Compound  Symmetry  Theory  Remark  Result  observed
chalcopyrite CdSnP2  I-42d  HSE06  -  calculated least direct gap 1.14 eV; calculated band gap with spin-orbit coupling 1.13 eV  band gap = 1.15 eV (chalcopyrite), band gap = 1.23 eV (77 K, direct, A transition, photoluminescence)
CdSbP  #24  HSE06  -  calculated least direct gap 1.46 eV  -
CsTb$_{2}$Ag$_{3}$Se$_{5}$  #63  HSE06  4f levels left out  calculated least direct gap 2.06 eV  -
AuAsS  #14  HSE06  -  calculated least direct gap 0.58 eV  -
Zn$_{2}$OS  #122  HSE06  -  calculated least direct gap 2.56 eV  -
Cu$_{5}$Cr$_{2}$O$_{10}$  #2  r2SCAN+U  -  calculated least direct gap 0.58 eV  -
Si$_{2}$BP  #25  HSE06  -  calculated least direct gap 0.86 eV  -
Sr$_{2}$SnS$_{5}$  #18  HSE06  -  calculated least direct gap 1.99 eV; density 3.96 g/cm³; energy above competing phases 23 meV/atom  Sr2SnS5 (orthorhombic): density = 3.88 g/cm³ (directly measured, not X-ray)
Au$_{2}$SnSeS$_{2}$  #36  HSE06  -  calculated least direct gap 2.11 eV; calculated band gap with spin-orbit coupling 1.97 eV  -
pyrochlore Y2Ti2O7  Fd-3m  HSE06  -  calculated least direct gap 4.56 eV; density 5.02 g/cm³; energy above competing phases -5 meV/atom  density = 5030 kg/m³
Cs2SiO2S  C2/m  HSE06  -  calculated least direct gap 4.76 eV  -
Hg$_{2}$BeTe$_{3}$  #36  HSE06  -  calculated least direct gap 1.16 eV  -